ferroelectric orthorhombic hafnium oxide, H interstitial defect paired with N at the O position, most stable configuration of each charge state by DFT-HSE06 (remark: not checked against measurements) -> algebraically smallest eigenvalue of P_ij, the elastic dipole tensor, in the 0 charge state (positive if the crystal expands) 1.2 eV, P_2 (q = 0), elastic dipole tensor eigenvalue with P_1 ≤ P_2 ≤ P_3 (positive for expansion) 4.0 eV, highest principal component of the elastic dipole tensor, P_max (charge state 0, positive for expansion of the host) 5.2 eV